{"formula": "orthorhombic ordered LaTe0.75S0.25", "sg": "Cmmm, no. 65", "xc": "r2SCAN+rVV10", "wavelength of the reflectance dip [nm]": 530, "reflectance at the dip minimum [%]": 16}